DFT results

| compound | space group | system | method | remark | result |
|---|---|---|---|---|---|
| clean Cu(111) | - | surface Cu atom (bonded to 9 Cu, and to Cl of the adsorbate; level with the adsorbate-free surface's top heavy atom; one of 4 alike) beside intact adsorbed WCl5, areal coverage of 1.14 per square nanometer | r²SCAN+rVV10 | may be in another magnetic state | length of the shortest copper–copper bond 2.49 Å; length of the longest copper–copper bond 2.56 Å; copper–chlorine bond distance to the adsorbate 2.47 Å |
| 4H-SiC | P63mc | B on C's site next to Cl on C's site, 4H polytype, charge 0, on the C site with 4 Si at 1.88 to 1.90 Å and the C site with 4 Si at 1.89 Å, atom: Si with 2 C at 1.83 to 1.84 Å, 1 B at 1.85 Å and 1 Cl at 2.30 Å, 1.9 Å from the defect | r²SCAN ΔSCF | such values missed their lab check; the frozen core may make Si's shifts 10 to 20% too large; less sure, as charge may have moved towards the hole | Si 2p binding energy shift with respect to the corresponding site in the pristine bulk 0.01 eV; Si 2p binding energy minus its site-averaged value in the defect-free lattice 0.03 eV; final-state relaxation contribution to the Si 2p BE shift from the perfect-lattice value at the same site -0.19 eV |